aqueous [TeO(C2H3O2)(OH)4]⁻, octahedral, singlet, ligand bound by 1 carboxyl O; ligand, in any protonation state: acetate
functional: ωB97M-V/SMD//B3LYP-D4 with no outer waters
Wiberg bond order from Te to the ligand's carboxyl O: 0.37
Wiberg bond order from Te to oxo: 0.93
lowest Wiberg bond order from Te to hydroxide: 0.56
highest Wiberg bond order from Te to hydroxide: 0.63